Computed values

Q: What does PBEsol + a Boltzmann size-effect model give for MoB [I41/amd] (averaged over orientations, single crystal with fully diffuse surfaces) (remark: not checked against measurements; its bulk resistivity comes from a calculation that missed its lab check)?
A: The ρ_film (5 nm, 295 K) is 23.4 uOhm cm, the ρ_film (10 nm, 295 K) is 18.3 uOhm cm, the ρ_film (20 nm, 295 K) is 15.6 uOhm cm and the ρ_film (50 nm, 295 K) is 14.1 uOhm cm.